At the DFT-PBEsol level, ordered HgS0.25Se0.5Te0.25 (space group Pmm2) shows a bulk modulus of 50 GPa.

According to PET-OMAD-S (machine-learned potential), B7 P4 Sb3 (space group R3m) has a bulk modulus of 132 GPa.